fcc Cu Σ13 (431)[-111] symmetric tilt GB with Ru at the boundary, on Cu sites, solute coverage 3.07 atoms/nm²
functional: r²SCAN
minimum Ru-Cu distance: 2.53 Å
q_Bader(Ru solute): -0.14 e
Δδ_n (normal expansion, relative to clean GB): -0.02 Å